Formula & Space group & System & Functional & Calculated E_g [eV] \\
\hline
orthorhombic Al2Ni2PtCu & Amm2, #38 & uniaxially strained by -0.8% along [001] & GGA-PBEsol & 0.00 \\